Simulation summary

Task: estimate the r2SCAN result for tungsten at the nickel position in L12 FeNi3 (on 1 of 24 sublattice sites).
Answer: DOS within ~0.4 eV of E_F 0.657 states/eV per atom, spin polarization P close to the Fermi level -54.01 %, total spin moment per cell 39.24 μB and maximum atom-resolved spin moment 3.195 μB

Q: What does r²SCAN+rVV10 give for Fe substituting for V in zircon-type LuVO4 [I41/amd] (1 in 6)?
A: The total spin moment per cell is 3 μB and the maximum atom-resolved spin moment is 2.188 μB.

Q: What does HSE06 give for a slab model of the (10-10) surface of In3PdIr2Mg3 (slab thickness of about 13 Å, indexed in the ordered cell, In atoms nearest the surface replaced with Ga)?
A: The WF is 4.04 eV.

Q: What does mBEEF give for a neutral missing zirconium atom in ordered Hf0.5Zr0.5Zn2 [F-43m] (24 atoms per supercell, pure elements as reference) (remark: doubtful: it includes the strain energy of another functional's geometry)?
A: The formation energy E_f is 1.67 eV.

Q: What does HSE06 give for Pd substituting for Pt in RhPt3 [Pm-3m] (8.33% Pd)?
A: The DOS within ~0.4 eV of E_F is 1.226 states/eV per atom.

Task: estimate the LDA result for TiNbSi [P-62m] (remark: doubtful: it includes the strain energy of another functional's geometry).
Answer: ΔE_f -0.71 eV atom⁻¹

Q: What does PBEsol give for a neutral missing carbon atom (next to 4 Hf and 2 V) in TaHf4VC6 [P1] (cell size N_atoms = 36)?
A: The DOS within ~0.4 eV of E_F is 0.274 states/eV per atom.

Q: What does HSE06 give for a neutral missing oxygen atom in RuZrBa2O6 [Fm-3m] (cell size N_atoms = 30)?
A: The total spin moment per cell is 6 μB and the maximum atom-resolved spin moment is 1.677 μB.

Task: estimate the AM05 result for the Ga6Au3Sr2(10-10) surface [P-62m] (thickness t = 20.3 Å).
Answer: WF 3.06 eV

Q: What does PBEsol give for a slab model of the (101) surface of Sn2PdMg2 (slab thickness of about 9 Å, indexed in the ordered cell, Mg atoms nearest the surface replaced with In)?
A: The average nearest-neighbor distance ⟨d_NN⟩ is 2.719 angstrom, the height difference Δz between the highest and lowest atoms is 9.289 angstrom and the first-neighbor distance from a substitutional site to the film's host atoms is 2.973 angstrom.

Task: estimate the PBEsol result for a (0001) film of TiCo3 (about 8 Å thick, with Pt for the outermost Ti) (remark: doubtful).
Answer: WF 5.14 eV

Q: What does r²SCAN+rVV10 give for a two-dimensional (2D) nanosheet of CrPS3Te [C2/m] (2 monolayers)?
A: The cleavage energy is 0.28 J/m².